| crystal | symmetry | functional | remark | result |
|---|---|---|---|---|
| HfPtNiZn | F-43m | MACE-MPA-0 (machine-learned potential) | - | single-crystal elastic constant C11 143.6 GPa; single-crystal elastic constant C12 175.9 GPa; single-crystal elastic constant C44 48.75 GPa |
| intermetallic Mg₄Pt₂PdAu | R3̄m, rhombohedral | PET-OMat-S (machine-learned potential) | - | single-crystal elastic constant C11 167.3 GPa; single-crystal elastic constant C12 83.52 GPa; single-crystal elastic constant C13 60.35 GPa; single-crystal elastic constant C33 189.4 GPa; single-crystal elastic constant C44 19.36 GPa |
| CdSe | P42/mnm | DFT (r2SCAN) | - | single-crystal elastic constant C11 42.61 GPa; single-crystal elastic constant C12 50.55 GPa; single-crystal elastic constant C13 42.40 GPa; single-crystal elastic constant C33 82.89 GPa; single-crystal elastic constant C44 11.32 GPa |
| titanium aluminum oxide Ti₆Al₂O | P3̄m1, trigonal | DFT (PBEsol) | doubtful: the cell is unstable against strain in DFT | single-crystal elastic constant C11 156.9 GPa; single-crystal elastic constant C12 181.6 GPa; single-crystal elastic constant C13 74.49 GPa; single-crystal elastic constant C33 278.7 GPa; single-crystal elastic constant C44 53.86 GPa |
| intermetallic Mg₄Pt₂PdAg | R3̄m, rhombohedral | EAM (force field) | - | single-crystal elastic constant C11 190.9 GPa; single-crystal elastic constant C12 87.91 GPa; single-crystal elastic constant C13 59.13 GPa; single-crystal elastic constant C33 214.6 GPa; single-crystal elastic constant C44 24.19 GPa |
| intermetallic ZrRh₅In₄ | P4/mmm, tetragonal | PET-OMAD-S (machine-learned potential) | doubtful: the cell is unstable against strain in DFT | single-crystal elastic constant C11 152.8 GPa; single-crystal elastic constant C12 200.7 GPa; single-crystal elastic constant C13 126.2 GPa; single-crystal elastic constant C33 228.7 GPa; single-crystal elastic constant C44 70.42 GPa |
| intermetallic Pt₂PdSn₆ | P3̄m1, trigonal | PET-OMat-S (machine-learned potential) | - | single-crystal elastic constant C11 90.12 GPa; single-crystal elastic constant C12 86.14 GPa; single-crystal elastic constant C13 85.75 GPa; single-crystal elastic constant C33 93.21 GPa; single-crystal elastic constant C44 3.76 GPa |
| intermetallic ScZr₂Rh₄Zn | R3̄m, rhombohedral | DFT (PBEsol) | doubtful: the cell is unstable against strain in DFT | single-crystal elastic constant C11 244.8 GPa; single-crystal elastic constant C12 167.7 GPa; single-crystal elastic constant C13 132.7 GPa; single-crystal elastic constant C33 272.8 GPa; single-crystal elastic constant C44 7.70 GPa |
| intermetallic CoCu₃Al₅ | I4̄m2, tetragonal | EAM (force field) | - | single-crystal elastic constant C11 109.3 GPa; single-crystal elastic constant C12 111.7 GPa; single-crystal elastic constant C13 89.69 GPa; single-crystal elastic constant C33 119.5 GPa; single-crystal elastic constant C44 -25.47 GPa |
| intermetallic PtCu₂Al | F4̄3m, cubic | MACE-MPA-0 (machine-learned potential) | - | single-crystal elastic constant C11 145.5 GPa; single-crystal elastic constant C12 157.2 GPa; single-crystal elastic constant C44 84.15 GPa |
| cesium lithium iodide CsLiI₂ | P4/nmm, tetragonal | MACE-MPA-0 (machine-learned potential) | - | single-crystal elastic constant C11 9.77 GPa; single-crystal elastic constant C12 19.72 GPa; single-crystal elastic constant C13 2.92 GPa; single-crystal elastic constant C33 23.48 GPa; single-crystal elastic constant C44 3.78 GPa |
| K₂Na₂OBr₂ | I4/mmm, tetragonal | MACE-MPA-0 (machine-learned potential) | - | single-crystal elastic constant C11 30.85 GPa; single-crystal elastic constant C12 5.20 GPa; single-crystal elastic constant C13 12.34 GPa; single-crystal elastic constant C33 54.84 GPa; single-crystal elastic constant C44 -25.58 GPa; largest normal-mode wavenumber at the simulation cell's Brillouin-zone center 393.6 cm^-1 |
| intermetallic Fe₂CoPt | I4̄m2, tetragonal | SevenNet-l3i5 (machine-learned potential) | - | single-crystal elastic constant C11 236.2 GPa; single-crystal elastic constant C12 260.2 GPa; single-crystal elastic constant C13 217.8 GPa; single-crystal elastic constant C33 270.4 GPa; single-crystal elastic constant C44 72.37 GPa |
| AgBSe₂ | I4̄2d, tetragonal | DFT (PBEsol) | doubtful: the cell is unstable against strain in DFT | single-crystal elastic constant C11 125.6 GPa; single-crystal elastic constant C12 75.37 GPa; single-crystal elastic constant C13 71.79 GPa; single-crystal elastic constant C33 90.22 GPa; single-crystal elastic constant C44 -21.71 GPa |
| BaSrTi2O6 | R3m | hybrid DFT (HSE06) | - | single-crystal elastic constant C11 282.0 GPa; single-crystal elastic constant C12 81.57 GPa; single-crystal elastic constant C13 39.82 GPa; single-crystal elastic constant C33 247.4 GPa; single-crystal elastic constant C44 39.88 GPa; energy relative to the composition-weighted average of BaTiO₃ and SrTiO₃ in their R3m forms 8.867 meV atom⁻¹ |
| intermetallic Pd₃CuGa₂ | P4/mmm, tetragonal | MACE-MPA-0 (machine-learned potential) | - | single-crystal elastic constant C11 133.9 GPa; single-crystal elastic constant C12 153.2 GPa; single-crystal elastic constant C13 116.7 GPa; single-crystal elastic constant C33 198.3 GPa; single-crystal elastic constant C44 44.97 GPa |